Simulation summary

- F-43m AlP(110) deposited on F-43m ScNiSb(110): r²SCAN+rVV10 with HSE06 band edges valence offset (film less substrate) -1.36 eV, conduction offset (film less substrate) 0.55 eV
- I-42d CuAlSe2(101) deposited on I-42d AgAlS2(101): HSE06 (remark: not checked against measurements) valence offset (film less substrate) 1.08 eV, conduction offset (film less substrate) 0.20 eV
- F-43m GaP(110) deposited on I-42d CuGaS2(110): r²SCAN+rVV10 valence offset (film less substrate) -0.15 eV
- I-42d MgGeAs2(110) on I-42d AgInS2(110), fit 3: r²SCAN+rVV10 with dielectric-dependent hybrid r²SCAN band edges (remark: this method missed its lab check) valence offset (film less substrate) 0.79 eV, conduction offset (film less substrate) 0.71 eV